Computed values

formula; system; method; remark; net number of Rh atoms deposited per unit area per cycle at 200 °C [atoms/nm²]; net number of Rh atoms deposited per unit area per cycle at 300 °C [atoms/nm²]; net number of Rh atoms deposited per unit area per cycle at 400 °C [atoms/nm²]
thermal atomic layer deposition of Rh on the (111) face of rhodium from dicarbonyl(η5-ethylcyclopentadienyl)rhodium(I) and then NH3; doses: 10 Pa for 2 s then 100 Pa for 10 s, with 5 s purges; a mean-field microkinetic model on RPBE//rev-vdW-DF2 (worse than guessing on published processes); "this model missed its lab check; the model has no sink for the precursor's carbon, so any that stays limits growth; unlimited, CVD-like growth from an endless supply of gas, with solid C favoured"; 15; 220; 200